compound  theory  remark  formation energy (against SiH4(g) and H2(g)) [eV]
SiH3 adsorbed on Ni/Si-terminated NiSi(010) (axes b < a < c)  r2SCAN+rVV10//rev-vdW-DF2  the same calculation in rev-vdW-DF2 missed its lab check; a pose with a barely broken bond is lower; some starts fell apart, so it may be short-lived  -1.03